Calculations on Fe3GaN (space group Pm-3m) with DFT-PBEsol (remark: without LO-TO splitting) yield a highest zone-center phonon frequency of 600 cm-1.